formula	symmetry	theory	remark	result	experimental value
ScCo₃B₂	P6/mmm	r2SCAN	-	largest atomic moment 0.55 μB; magnetisation 0.00 T; size of the spin polarisation at Fermi level 0.00 %; lead of parallel spins over the best other order -12 meV per magnetic atom	-
TbFeCl	R-3m	r2SCAN	4f moments left out; the magnetic order is undecided	largest atomic moment 1.73 μB; magnetisation 0.20 T; size of the spin polarisation at Fermi level 65 %; lead of parallel spins over the best other order 0.0 meV per magnetic atom	-
Fe3Rh	P-6m2	r2SCAN	-	largest atomic moment 3.05 μB; magnetisation 0.00 T; size of the spin polarisation at Fermi level 0.00 %; lead of parallel spins over the best other order -57 meV per magnetic atom	Fe0.75Rh0.25 (alloy): saturation moment per atom 2.39 μB (0 K)
Fe7Al	Fm-3m	r2SCAN	-	largest atomic moment 3.01 μB; magnetisation 2.25 T; size of the spin polarisation at Fermi level 64 %; lead of parallel spins over the best other order 105 meV per magnetic atom	-
CaCu₃Sn₄O₁₂	Im-3	r²SCAN+U	-	largest atomic moment 0.70 μB; magnetisation 0.16 T; lead of parallel spins over the best other order 1 meV per magnetic atom	-
CuMnGaSe3	Cm	r²SCAN+rVV10	-	largest atomic moment 4.20 μB; magnetisation 0.00 T; lead of parallel spins over the best other order -53 meV per magnetic atom	-
cavoite (CaV₃O₇)	-	r2SCAN	-	largest atomic moment 0.69 μB; magnetisation 0.00 T; lead of parallel spins over the best other order -3 meV per magnetic atom	-
Hf₃Cr₂Ga₆	Pmmn	r2SCAN	-	largest atomic moment 2.97 μB; magnetisation 0.00 T; size of the spin polarisation at Fermi level 0.00 %; lead of parallel spins over the best other order -241 meV per magnetic atom	-
GdFeB₄	Pbam	r2SCAN	-	largest atomic moment 6.96 μB; magnetisation 1.09 T; size of the spin polarisation at Fermi level 21 %; lead of parallel spins over the best other order -28 meV per magnetic atom	-
Cs2PdAs2	Cmcm	r²SCAN+rVV10	the magnetic order is undecided	largest atomic moment 0.14 μB; magnetisation 0.06 T; size of the spin polarisation at Fermi level 46 %	-
TaCr	Pm-3m	r2SCAN	the magnetic order is undecided	largest atomic moment 1.12 μB; magnetisation 0.32 T; size of the spin polarisation at Fermi level 69 %; lead of parallel spins over the best other order 0.9 meV per magnetic atom	-
Cu₃SiO₄	P4/n	r²SCAN+U+rVV10	-	largest atomic moment 0.69 μB; magnetisation 0.00 T; lead of parallel spins over the best other order -3 meV per magnetic atom	-
CsCrV₂O₇	P2/c	r2SCAN	the magnetic order is undecided	largest atomic moment 2.32 μB; magnetisation 0.24 T; lead of parallel spins over the best other order 0.0 meV per magnetic atom	-
La3BeSi3	Imm2	r2SCAN	the magnetic order is undecided	largest atomic moment 0.22 μB; magnetisation 0.00 T; size of the spin polarisation at Fermi level 0.00 %; lead of parallel spins over the best other order -4 meV per magnetic atom	-
Er₂Re₃Co	P6₃/mmc	r2SCAN	4f moments left out	largest atomic moment 1.56 μB; magnetisation 0.00 T; size of the spin polarisation at Fermi level 0.00 %; lead of parallel spins over the best other order -54 meV per magnetic atom	-
AgWO₄	P-1	r²SCAN+U	-	largest atomic moment 0.41 μB; magnetisation 0.00 T; lead of parallel spins over the best other order -45 meV per magnetic atom	-